LiBeSb (space group P6$_3$mc, no. 186) was studied in r2SCAN+rVV10, without spin-orbit coupling, averaged at 300 K, where its ⟨m$_h$*⟩ equals 0.23 m_e.

Within r2SCAN+rVV10, averaged at 300 K, hexagonal antiperovskite Ba3SbN (space group P63/mmc) is found to have a ⟨m$_h$*⟩ of 0.33 m_e.

Within a calculation of effective masses (r2SCAN on HSE06's structure, without spin-orbit coupling), Li$_5$Al$_3$Si$_2$P$_2$ (space group P4$_2$/nmc, no. 137) is found to have a ⟨m$_h$*⟩ of 0.45 m_e, an electron DOS mass of 0.51 m_e, a smallest principal value of the conduction-band effective mass tensor of 0.29 m_e, an effective electron mass m$_n$* in the direction of largest mass of 0.67 m_e, a CB to CB+1 separation ΔE at the CBM k-point of 0.24 eV and a DOS effective mass m$_d$* for holes of 1.32 m_e.

ZnZrNI3 (space group Pmmn) was studied in r2SCAN+rVV10, averaged at 300 K, where its ⟨m$_h$*⟩ equals 0.90 m_e.

Within r2SCAN+rVV10, averaged at 300 K, SrBe2N2 (space group I4/mcm) is found to have a ⟨m$_h$*⟩ of 2.35 m_e.

AgAlTe$_2$ (space group I$\bar{4}$2d, no. 122) was studied in r2SCAN+rVV10, averaged at 300 K, where its ⟨m$_h$*⟩ equals 0.57 m_e.

Within r2SCAN+rVV10, averaged at 300 K, ZnBe$_2$I$_4$Br$_2$ (space group I$\bar{4}$2d, no. 122) is found to have a ⟨m$_h$*⟩ of 3.60 m_e.

Within r2SCAN+D4, averaged at 300 K, PtI$_2$ (space group Pnnm, no. 58) is found to have a ⟨m$_h$*⟩ of 1.38 m_e.

Tl$_2$TeO$_3$ (space group C2, no. 5) was studied in r2SCAN, averaged at 300 K, where its ⟨m$_h$*⟩ equals 3.02 m_e.

cubic perovskite TlCdF$_3$ was studied in a calculation of effective masses (r2SCAN on HSE06's structure, without spin-orbit coupling), where its ⟨m$_h$*⟩ equals 1.11 m_e, its electron DOS mass equals 1.34 m_e, its smallest principal value of the conduction-band effective mass tensor equals 0.62 m_e, its effective electron mass m$_n$* in the direction of largest mass equals 0.62 m_e, its CB to CB+1 separation ΔE at the CBM k-point equals 3.61 eV and its DOS effective mass m$_d$* for holes equals 7.04 m_e.

NaLuS2 (space group R-3m) was studied in a calculation of effective masses (r2SCAN on HSE06's structure, without spin-orbit coupling), where its ⟨m$_h$*⟩ equals 0.85 m_e, its electron DOS mass equals 1.41 m_e, its smallest principal value of the conduction-band effective mass tensor equals 0.47 m_e, its effective electron mass m$_n$* in the direction of largest mass equals 0.76 m_e, its CB to CB+1 separation ΔE at the CBM k-point equals 2.82 eV and its DOS effective mass m$_d$* for holes equals 1.79 m_e.

SrCa$_2$H$_6$ (space group P$\bar{3}$m1, no. 164) was studied in r2SCAN+rVV10, averaged at 300 K, where its ⟨m$_h$*⟩ equals 0.33 m_e.

Within a calculation of effective masses (r2SCAN on HSE06's structure, without spin-orbit coupling), akimotoite (MgSiO$_3$) (space group R$\bar{3}$, no. 148) is found to have a ⟨m$_h$*⟩ of 4.12 m_e, an electron DOS mass of 0.41 m_e, a smallest principal value of the conduction-band effective mass tensor of 0.40 m_e, an effective electron mass m$_n$* in the direction of largest mass of 0.43 m_e, a CB to CB+1 separation ΔE at the CBM k-point of 3.51 eV and a DOS effective mass m$_d$* for holes of 12.31 m_e.

LiCaP (space group Pnma, no. 62) was studied in a calculation of effective masses (r2SCAN on HSE06+D3's structure, without spin-orbit coupling), where its ⟨m$_h$*⟩ equals 0.43 m_e, its electron DOS mass equals 0.80 m_e, its smallest principal value of the conduction-band effective mass tensor equals 0.24 m_e, its effective electron mass m$_n$* in the direction of largest mass equals 1.73 m_e, its CB to CB+1 separation ΔE at the CBM k-point equals 0.52 eV and its DOS effective mass m$_d$* for holes equals 0.49 m_e.

Within r2SCAN, averaged at 300 K, Pb2MgTeO6 (space group Fm-3m) is found to have a ⟨m$_h$*⟩ of 1.09 m_e.

LiScO2 (space group I41/amd) was studied in a calculation of effective masses (r2SCAN on HSE06's structure, without spin-orbit coupling), where its ⟨m$_h$*⟩ equals 1.55 m_e, its electron DOS mass equals 0.89 m_e, its smallest principal value of the conduction-band effective mass tensor equals 0.56 m_e, its effective electron mass m$_n$* in the direction of largest mass equals 2.33 m_e, its CB to CB+1 separation ΔE at the CBM k-point equals 1.22 eV and its DOS effective mass m$_d$* for holes equals 5.56 m_e.

TlCu$_3$O$_2$ (space group P$\bar{3}$m1, no. 164) was studied in r2SCAN, averaged at 300 K, where its ⟨m$_h$*⟩ equals 1.267 m_e.

BaCdO2 (space group Cmcm) was studied in r2SCAN, averaged at 300 K, where its ⟨m$_h$*⟩ equals 1.45 m_e.

Within r2SCAN+rVV10, averaged at 300 K, RbCaI$_3$ (space group Pnma, no. 62) is found to have a ⟨m$_h$*⟩ of 1.42 m_e.

Cs$_2$MnSnCl$_6$ (space group P4/mmm, no. 123) was studied in r2SCAN+rVV10, averaged at 300 K, where its ⟨m$_h$*⟩ equals 0.17 m_e.

CaSnN2 (space group R-3m) was studied in r2SCAN+rVV10, averaged at 300 K, where its ⟨m$_h$*⟩ equals 0.78 m_e.

NbS2BrCl (space group Cm) was studied in r2SCAN+D4, averaged at 300 K, where its ⟨m$_h$*⟩ equals 1.37 m_e.

orthorhombic Ca$_2$Si (space group Pnma, no. 62) was studied in a calculation of effective masses (r2SCAN on HSE06's structure, without spin-orbit coupling), where its ⟨m$_h$*⟩ equals 0.57 m_e, its electron DOS mass equals 0.39 m_e, its smallest principal value of the conduction-band effective mass tensor equals 0.14 m_e, its effective electron mass m$_n$* in the direction of largest mass equals 0.72 m_e, its CB to CB+1 separation ΔE at the CBM k-point equals 0.80 eV and its DOS effective mass m$_d$* for holes equals 0.92 m_e.

ThOS (space group P4/nmm, no. 129) was studied in r2SCAN, averaged at 300 K, where its ⟨m$_h$*⟩ equals 0.85 m_e.